DFT results

(110)-oriented cubic LuH₂ surface, 14.2 Å thick layer by GGA-PBE -> vertical distance between the film's topmost and bottommost nuclei 12.65 Å, min. internuclear distance 2.055 Å
Al₄C₂Si in R3̄m, #166 by GGA-PBE -> bulk modulus 117 GPa
Ga2Al2SbP3 in P3m1 by GGA-PBEsol -> calculated band gap 0.00 eV
NbZrHfVO₈ in I4̄, #82 by PBE0+D3(BJ)-ATM -> calculated band gap 3.33 eV
CsHSeO₄ in P2₁/c, #14 by GGA-PBE -> atomic volume 19.5 Å³ per atom
Sn4GeC3 in P-43m, Ga substituting for Sn, 6.25% Ga by GGA-PBE -> calculated energy separation between the highest filled and lowest empty states 0.000 eV
K2Au2GeSe4, (010) film, about 10 Å thick (on the ordered crystal's own axes) by HSE06@PBE -> ionization potential (IP) 5.71 eV
TiZrNbHfO₈ in Pm, #6 by MACE-MPA-0 (machine-learned potential) -> bulk modulus 137 GPa